DFT results

[r2SCAN on r2SCAN+rVV10 geometries] H-covered Si(100)-p(2×1) with all dimers doubly occupied (one H per dimer Si), surface Si atom (bonded to 3 Si, and to Cl of the adsorbate; level with the adsorbate-free surface's top heavy atom) beside the adsorbed product of the step Si-H* + MoCl5 → Si-Cl* + MoHCl4, adsorbed at an areal density of 0.85/nm² (remark: the product may have lower forms): ground-state q_Bader(Si) = 0.53 e, QTAIM charge of Si in the presence of the core hole, including the hole's charge = -0.55 e
[r2SCAN on r2SCAN+rVV10 geometries] dehydrated a-SiO2 surface carrying free OH groups (1.4 per nm²) alongside strained, exposed Si atoms, surface Si atom (bonded to 4 O, and to O of the adsorbate; 1.5 Å below the adsorbate-free surface's top heavy atom) beside intact adsorbed acetone, adsorbed at an areal density of 0.69/nm² (remark: one small patch, and a learned potential made the glass; the surface is metastable, as it has a lower form; at best metastable, as a reacted form is lower): ground-state q_Bader(Si) = 3.23 e, QTAIM charge of Si in the presence of the core hole, including the hole's charge = 3.35 e